LaTaN2O (Fmmm, orthorhombic), started as C2/m by AM05 → energy relative to the Fmmm structure 0.000 meV/atom